DFT results

DFT-r2SCAN run on Ca₂NiPdZn (Imm2, no. 44), +1.5% (001) biaxial strain finished: largest Pd–ligand distance in the first coordination shell = 3.050 angstrom, lattice strain perpendicular to the (001) planes = -1.310 %
DFT-r2SCAN run on PdY (Cmcm, no. 63), -2.4% [010] uniaxial strain finished: largest Pd–ligand distance in the first coordination shell = 3.027 angstrom, mean strain normal to the load axis = 0.916 %
DFT-r2SCAN run on PdSbAs (Pmn21) finished: largest Pd–ligand distance in the first coordination shell = 2.668 angstrom
DFT-r2SCAN run on Pd₂Ti₃W (Cmmm, no. 65) finished: largest Pd–ligand distance in the first coordination shell = 3.215 angstrom
DFT-r2SCAN run on La₂PdSi₃ (Pmm2, no. 25) finished: largest Pd–ligand distance in the first coordination shell = 2.420 angstrom
DFT-HSE06 run on OPdRb₂Se (Imm2, no. 44) finished: largest Pd–ligand distance in the first coordination shell = 2.403 angstrom
DFT-r2SCAN run on MgPd5 (Cmmm), at 4.5 GPa finished: largest Pd–ligand distance in the first coordination shell = 2.777 angstrom, ΔV/V_0 = -2.630 %